| compound | space group | case | theory | remark | result |
|---|---|---|---|---|---|
| magnesium monoxide (MgO) | - | defect pair of a vacancy on the Mg sublattice and H in an interstitial position | r²SCAN | - | acceptor ionization energy (0/-) 0.25 eV; transition level ε(-/3-) measured from the VBM 5.72 eV |
| B2 FeCo | - | dilute-limit Si incorporation | r²SCAN | it replaces Fe | solution enthalpy at the solid solubility limit 0.20 eV; volume change ΔV -1.5 Å³ per solute atom |
| LuNi0.25Fe0.75O3 | Pnma | random alloy | HSE | - | calculated band gap 2.13 eV |
| tetragonal BaPt2S3 | P41212, tetragonal | K atom occupying a Ba lattice site, growth conditions most conducive to defect formation | r2SCAN with HSE06 band edges | - | E_form at the VBM (q = 0) 0.94 eV; E_form at the VBM (q = -1) 1.00 eV |
| ReO3-type scandium(III) fluoride (1 0 0) | - | half a layer of F termination above ScF2, from the bulk band edges | HSE | - | conduction band minimum below the vacuum level 3.40 eV |
| orthorhombic Mg4Se3S (0 1 0) | Pmn21, orthorhombic | Mg2SeS termination above Mg2Se2, from the bulk band edges | r2SCAN+rVV10 | - | conduction band minimum below the vacuum level 3.11 eV |
| monoclinic Sn3Te4 | C2/m, monoclinic | - | r2SCAN+rVV10 | - | calculated E_g (1L) 0.00 eV |
| monoclinic Cu2Ga2Te3Se (0 0 1) | C2, monoclinic | Cu termination above Te and, on the other side, Te termination above Ga | r2SCAN+rVV10 | - | averaged surface energy E_surf 0.58 J m-2; mean surface stress (f_xx + f_yy)/2 (tension positive) 0.3 N/m |